DFT results

monoclinic TaAs2 (C2/m), (100) face, 16.2 Å film by PBEsol -> surface energy per unit area 1.74 J/m²